Calculations on Al on Ga's site in beta-Ga2O3 [C2/m] (tetrahedral Ga site, neutral) with r2SCAN yield an off-center displacement of Al of 0.00 Å.